Calculated properties

With GGA-PBE, we obtain for the (10-10) surface of RhCo [R-3m] (5.3 Å film) a mean distance to the nearest neighbour of 2.497 Å, a distance between the film's outermost nuclei of 4.483 Å and a shortest distance between two atoms of 2.431 Å.
Calculations on the (11-20) surface of ZrMoN2 [P-6m2] (7.4 Å film) with GGA-PBEsol yield a mean distance to the nearest neighbour of 2.098 Å, a distance between the film's outermost nuclei of 6.093 Å and a shortest distance between two atoms of 1.982 Å.
With GGA-PBEsol, we obtain for the (110) surface of AgNiCuAl [P4mm] (8.2 Å film) a mean distance to the nearest neighbour of 2.459 Å, a distance between the film's outermost nuclei of 6.431 Å and a shortest distance between two atoms of 2.318 Å.
Calculations on NiFe (10-10) [R-3m, #166] (5.8 Å thick film) with GGA-PBE yield a mean distance to the nearest neighbour of 2.450 Å, a distance between the film's outermost nuclei of 4.897 Å and a shortest distance between two atoms of 2.434 Å.
Calculations on a (001) film of VNi2 (about 8 Å thick, with Ag for the outermost Ni) with GGA-PBEsol yield a mean distance to the nearest neighbour of 2.456 Å, a height between the outermost atoms of 7.113 Å and a distance from a replaced site to the nearest atom of the rest of the film of 2.773 Å.
With PBE+D3(BJ), we obtain for an isolated sheet of Pt4Se7Te [Cm, #8] (layer number N = 1) a mean distance to the nearest neighbour of 2.531 Å, a height between the outermost atoms of 7.763 Å, a lattice constant a of 3.773 Å and a lattice constant b of 6.529 Å.
Calculations on CuNiTe2 (10-10) [P-3m1, #164] (3.6 Å thick film) with GGA-PBE yield a mean distance to the nearest neighbour of 2.622 Å, a distance between the film's outermost nuclei of 2.100 Å and a shortest distance between two atoms of 2.609 Å.
Calculations on MnP-type platinum monogermanide (100) (8.7 Å thick film) with GGA-PBE yield a mean distance to the nearest neighbour of 2.500 Å, a distance between the film's outermost nuclei of 7.875 Å and a shortest distance between two atoms of 2.466 Å.